Simulation summary

Within r²SCAN, hexagonal aluminum nitride (AlN) (P6₃mc) (wurtzite, uniaxial tension along [21̄1̄3], all other stress components relaxed) (remark: this method missed its lab check) is found to have an ideal tensile strength (first maximum of the true stress) of 47.4 GPa and an ideal strength to Young's modulus ratio of 0.148.
An ordered alloy with Si on 1 of 8 Ga sites in gallium arsenide (GaAs) (F4̄3m) (Ga₇SiAs₈ (F4̄3m), uncharged cell, stretched in the [111] direction with all other strains free to relax) was studied in r²SCAN (remark: not checked against measurements; earlier instabilities weren't tested), where its ideal tensile strength (first maximum of the true stress) equals 11.8 GPa, its engineering strain corresponding to the ideal tensile strength equals 17.5 % and its ideal tensile strength change (σ_alloy − σ_host)/σ_host equals -10.1 %.
Within GGA-PBEsol, Rh (Fm-3m) (in tension along [210], other stresses relaxed) (remark: the same calculation in r2SCAN missed its lab check) is found to have an ideal tensile strength (first maximum of the true stress) of 24.1 GPa.
Within HSE06 on r2SCAN geometries, an ordered alloy with In on 1 of 4 Ga sites in gallium nitride (GaN) (P6₃mc) (WZ structure, P3m1 Ga₃InN₄ cell, charge state q = 0, In substituted on whole (0001) planes, tension ∥ [0001], other σ_ij = 0) (remark: not checked against measurements; earlier instabilities weren't tested) is found to have an ideal tensile strength estimated at the r2SCAN peak strain of 33.0 GPa.